DFT results

We ran DFT-r2SCAN on interstitial Cu atom in the vicinity of the a-Al2O3/a-InGa3Zn2O8 interface (amorphous InGa3Zn2O8 layer, 1.0 Å away from interface 2, bonded to 4 oxygen atom(s) when the charge is +3 and 2 when it is +1) (remark: one site in one model; one charge is only metastable; the glass itself may hold the carrier; includes a wider rearrangement of the stack; the defect moves or rebonds away from this site; not converged with the cell's size) and found that its (+2/+1) charge transition level above the VBM of amorphous InGa3Zn2O8 is 1.72 eV.